DFT results

Q: What does DFT (r2SCAN) give for monoclinic W5Mo4 [C2/m, no. 12]?
A: The interband imaginary permittivity ε″ at 3 eV is 24 and the interband imaginary permittivity ε″ at 5 eV is 26.

Task: estimate the DFT (r2SCAN) result for CrFe2 [I4/mmm].
Answer: interband imaginary permittivity ε″ at 0.5 eV 38, interband imaginary permittivity ε″ at 0.75 eV 45, interband imaginary permittivity ε″ at 1 eV 37, interband imaginary permittivity ε″ at 1.25 eV 32, interband imaginary permittivity ε″ at 1.5 eV 29 and interband imaginary permittivity ε″ at 2 eV 23

Q: What does DFT (r2SCAN) give for hexagonal Mg6RhGa2 [P-62m, no. 189]?
A: The interband imaginary permittivity ε″ at 0.5 eV is 103, the interband imaginary permittivity ε″ at 0.75 eV is 81, the interband imaginary permittivity ε″ at 1 eV is 55, the interband imaginary permittivity ε″ at 1.25 eV is 29, the interband imaginary permittivity ε″ at 1.5 eV is 29 and the interband imaginary permittivity ε″ at 2 eV is 25.

Q: What does DFT (r2SCAN) give for Ta2NbAl2 [P4/mbm]?
A: The interband imaginary permittivity ε″ at 0.5 eV is 48, the interband imaginary permittivity ε″ at 0.75 eV is 42, the interband imaginary permittivity ε″ at 1 eV is 31, the interband imaginary permittivity ε″ at 1.25 eV is 27, the interband imaginary permittivity ε″ at 1.5 eV is 23 and the interband imaginary permittivity ε″ at 2 eV is 17.

Task: estimate the DFT (r2SCAN) result for trigonal CoNi2Sb6 [P-31m, no. 162].
Answer: interband imaginary permittivity ε″ at 0.5 eV 14, interband imaginary permittivity ε″ at 0.75 eV 20, interband imaginary permittivity ε″ at 1 eV 24, interband imaginary permittivity ε″ at 1.25 eV 31, interband imaginary permittivity ε″ at 1.5 eV 50 and interband imaginary permittivity ε″ at 2 eV 49

Task: estimate the DFT (r2SCAN) result for cubic CaTl3 [Pm-3m, no. 221].
Answer: interband imaginary permittivity ε″ at 3 eV 3.1 and interband imaginary permittivity ε″ at 5 eV 5.5

Task: estimate the DFT (r2SCAN) result for Ti3Ni5 [P4/mmm].
Answer: interband imaginary permittivity ε″ at 0.5 eV 65, interband imaginary permittivity ε″ at 0.75 eV 25, interband imaginary permittivity ε″ at 1 eV 15, interband imaginary permittivity ε″ at 1.25 eV 13, interband imaginary permittivity ε″ at 1.5 eV 14 and interband imaginary permittivity ε″ at 2 eV 22

Task: estimate the DFT (r2SCAN) result for cubic RaNbO3 [Pm-3m, no. 221].
Answer: interband imaginary permittivity ε″ at 3 eV 0.11 and interband imaginary permittivity ε″ at 5 eV 3.6

Task: estimate the DFT (r2SCAN) result for tetragonal V2Rh3Zn [P4/mmm, no. 123].
Answer: interband imaginary permittivity ε″ at 0.5 eV 67, interband imaginary permittivity ε″ at 0.75 eV 52, interband imaginary permittivity ε″ at 1 eV 50, interband imaginary permittivity ε″ at 1.25 eV 43, interband imaginary permittivity ε″ at 1.5 eV 43 and interband imaginary permittivity ε″ at 2 eV 31

Q: What does DFT (r2SCAN) give for PdPtSi [Pnma]?
A: The interband imaginary permittivity ε″ at 3 eV is 14 and the interband imaginary permittivity ε″ at 5 eV is 7.8.

Task: estimate the DFT (r2SCAN) result for tetragonal BaPd4BiAs2 [P4/mmm, no. 123].
Answer: interband imaginary permittivity ε″ at 3 eV 7.3 and interband imaginary permittivity ε″ at 5 eV 7.2

Q: What does DFT (r2SCAN) give for monoclinic Mg3CuIn [C2/m, no. 12]?
A: The interband imaginary permittivity ε″ at 3 eV is 8.2 and the interband imaginary permittivity ε″ at 5 eV is 2.1.